{"formula": "AlZrTaO6", "sg": "P42nm", "case": "(100) surface, 7.0 Å film", "xc": "MS0", "electron affinity [eV]": 4.30}
{"formula": "RbNa2SbO4", "sg": "I-42m", "case": "(100) surface, 5.9 Å thick layer", "xc": "MS-PBEl", "electron affinity [eV]": 2.45}
{"formula": "CaFAt", "sg": "P4/nmm", "case": "2D form, 1 ML", "xc": "vdW-DF2", "electron affinity [eV]": 2.86}
{"formula": "Cs2IrFCl5", "sg": "I4mm", "case": "(100) surface, 7.1 Å thick layer", "xc": "r²SCAN+D3(BJ)", "electron affinity [eV]": 5.76}